{"compound": "CoMnSc2", "space_group": "No. 225", "method": "DFT (r2SCAN)", "net moment [μB/atom]": 1.0}
{"compound": "VIOF6", "space_group": "P-1", "method": "r²SCAN+D4", "net moment [μB/atom]": 0.0}
{"compound": "BRh6Y2", "space_group": "No. 225", "method": "DFT (PBE)", "net moment [μB/atom]": 0.0}
{"compound": "AgLa3S7Sn", "space_group": "No. 173", "method": "r²SCANh", "net moment [μB/atom]": 0.0}
{"compound": "Na2NiSe2", "space_group": "C2/m", "method": "r²SCAN+rVV10", "net moment [μB/atom]": 0.0}
{"compound": "BrIrSe", "space_group": "No. 12", "method": "r²SCAN+rVV10", "net moment [μB/atom]": 0.0}
{"compound": "CsTaCl6", "space_group": "C2/c", "method": "rev-vdW-DF2", "net moment [μB/atom]": 0.0}
{"compound": "TiNi6B3", "space_group": "P63mc", "method": "DFT (r2SCAN)", "net moment [μB/atom]": 0.0}
{"compound": "Ru2Si2Zn", "space_group": "No. 139", "method": "DFT (r2SCAN)", "net moment [μB/atom]": 0.0}
{"compound": "SrThBr6", "space_group": "Pmma", "method": "r²SCAN+rVV10", "net moment [μB/atom]": 0.0}
{"compound": "KNbO2", "space_group": "No. 166", "method": "r²SCAN+rVV10", "net moment [μB/atom]": 0.0}
{"compound": "Na3O3Sc", "space_group": "No. 167", "method": "DFT (r2SCAN)", "net moment [μB/atom]": 0.0}